Computed values

| Formula | Space group | Theory | Energy of mixing ΔE_mix (reference states: ScZr3N and ScHf3N, both in space group Cmcm) [meV atom⁻¹] |
|---|---|---|---|
| ScHf2ZrN | Cmcm | PBEsol | -14.27 |